Calculated properties

Calculations on Rh3Bi (space group Pm-3m) with r2SCAN yield an interband part of Im ε(ω) at a photon energy of 0.5 eV of 18, an interband part of Im ε(ω) at a photon energy of 0.75 eV of 24, an interband part of Im ε(ω) at a photon energy of 1 eV of 36, an interband part of Im ε(ω) at a photon energy of 1.25 eV of 49, an interband part of Im ε(ω) at a photon energy of 1.5 eV of 37 and an interband part of Im ε(ω) at a photon energy of 2 eV of 59.
Calculations on Co4ScCa (space group F-43m) with r2SCAN yield an interband part of Im ε(ω) at a photon energy of 3 eV of 11 and an interband part of Im ε(ω) at a photon energy of 5 eV of 6.2.
Calculations on SrYPd2Ga2 (space group P-3m1) with r2SCAN yield an interband part of Im ε(ω) at a photon energy of 0.5 eV of 50, an interband part of Im ε(ω) at a photon energy of 0.75 eV of 34, an interband part of Im ε(ω) at a photon energy of 1 eV of 21, an interband part of Im ε(ω) at a photon energy of 1.25 eV of 17, an interband part of Im ε(ω) at a photon energy of 1.5 eV of 14 and an interband part of Im ε(ω) at a photon energy of 2 eV of 7.5.
With r2SCAN, we obtain for Hf4AlC2N (space group P63/mmc) an interband part of Im ε(ω) at a photon energy of 0.5 eV of 49, an interband part of Im ε(ω) at a photon energy of 0.75 eV of 25, an interband part of Im ε(ω) at a photon energy of 1 eV of 12, an interband part of Im ε(ω) at a photon energy of 1.25 eV of 12, an interband part of Im ε(ω) at a photon energy of 1.5 eV of 13 and an interband part of Im ε(ω) at a photon energy of 2 eV of 18.
With r2SCAN, we obtain for MgPd4Te (space group Amm2) an interband part of Im ε(ω) at a photon energy of 0.5 eV of 25, an interband part of Im ε(ω) at a photon energy of 0.75 eV of 26, an interband part of Im ε(ω) at a photon energy of 1 eV of 29, an interband part of Im ε(ω) at a photon energy of 1.25 eV of 28, an interband part of Im ε(ω) at a photon energy of 1.5 eV of 26 and an interband part of Im ε(ω) at a photon energy of 2 eV of 20.
With r2SCAN, we obtain for Rh4MgLa2Si3 (space group P-4m2) an interband part of Im ε(ω) at a photon energy of 0.5 eV of 53, an interband part of Im ε(ω) at a photon energy of 0.75 eV of 38, an interband part of Im ε(ω) at a photon energy of 1 eV of 33, an interband part of Im ε(ω) at a photon energy of 1.25 eV of 28, an interband part of Im ε(ω) at a photon energy of 1.5 eV of 18 and an interband part of Im ε(ω) at a photon energy of 2 eV of 17.
With r2SCAN, we obtain for SrPd3Ga4 (space group P4/mmm) an interband part of Im ε(ω) at a photon energy of 3 eV of 5.7 and an interband part of Im ε(ω) at a photon energy of 5 eV of 6.0.
Calculations on B2 ZnMn (space group Pm-3m) with r2SCAN yield an interband part of Im ε(ω) at a photon energy of 3 eV of 9.1 and an interband part of Im ε(ω) at a photon energy of 5 eV of 14.
With r2SCAN, we obtain for Ti3Tb2Si4 (space group P41212) an interband part of Im ε(ω) at a photon energy of 3 eV of 13 and an interband part of Im ε(ω) at a photon energy of 5 eV of 11.
With r2SCAN, we obtain for Zn2Ti3Sc2 (space group R3m) an interband part of Im ε(ω) at a photon energy of 3 eV of 14 and an interband part of Im ε(ω) at a photon energy of 5 eV of 5.6.
With r2SCAN, we obtain for SrPt3Sn2 (space group P6/mmm) an interband part of Im ε(ω) at a photon energy of 0.5 eV of 35, an interband part of Im ε(ω) at a photon energy of 0.75 eV of 39, an interband part of Im ε(ω) at a photon energy of 1 eV of 25, an interband part of Im ε(ω) at a photon energy of 1.25 eV of 25, an interband part of Im ε(ω) at a photon energy of 1.5 eV of 15 and an interband part of Im ε(ω) at a photon energy of 2 eV of 12.
Calculations on InRh2La2 (space group P4/mbm) with r2SCAN yield an interband part of Im ε(ω) at a photon energy of 0.5 eV of 90, an interband part of Im ε(ω) at a photon energy of 0.75 eV of 54, an interband part of Im ε(ω) at a photon energy of 1 eV of 42, an interband part of Im ε(ω) at a photon energy of 1.25 eV of 33, an interband part of Im ε(ω) at a photon energy of 1.5 eV of 29 and an interband part of Im ε(ω) at a photon energy of 2 eV of 20.